| Formula | Space group | Case | Method | Remark | Bond distance r_In–P (bond with the largest elongation, shear strain 31.5%) [Å] | Bond distance r_In–P (bond with the largest elongation, shear strain 35%) [Å] | Bond distance r_In–P (bond with the largest elongation, shear strain 36.8%) [Å] | Bond distance r_In–P (bond with the largest elongation, shear strain 38.5%) [Å] |
|---|---|---|---|---|---|---|---|---|
| indium(III) phosphide | F-43m, #216 | fully relaxed (111)[-1-12] shear deformation | r2SCAN | past the first instability in r2SCAN | 2.696 | 2.736 | 2.760 | 2.785 |